Q: What does PBEsol give for B2 RuAl (Pm-3m) (+0.8% uniaxial strain along [110])?
A: The electron-phonon coupling parameter is 0.372 and the electronic mean free path at T = 300 K is 8.675 nm.

Task: estimate the r2SCAN result for fluorite-type LaH2 (Fm-3m).
Answer: electron-phonon coupling parameter 0.260 and electronic mean free path at T = 300 K 8.100 nm

Task: estimate the PBEsol result for B2 IrAl (Pm-3m).
Answer: electron-phonon coupling parameter 0.102 and electronic mean free path at T = 300 K 111.3 nm

Q: What does PBEsol give for NbW (Pm-3m)?
A: The electron-phonon coupling parameter is 0.258 and the electronic mean free path at T = 300 K is 17.57 nm.